{"formula": "tetragonal IrO2(101)/cubic GeTe(110) interface", "xc": "r2SCAN+rVV10 with HSE06 band edges", "remark": "this method failed a lab check: a barrier's change between two metals on one substrate", "φBn [eV]": 0.10, "φBp [eV]": 0.19}
{"formula": "orthorhombic In4Te3(100) with a hexagonal PdTe(10-11) overlayer", "xc": "r2SCAN+rVV10", "remark": "this method failed a lab check: work of separation", "work per unit area to separate the interface into two free surfaces [J m⁻²]": 1.09}